With HSE12s, we obtain for a (0001)-oriented film of Ni2Sn3 (≈12 Å thick, Sn → In substitution at the outermost Sn sites) a WF of 3.8 eV.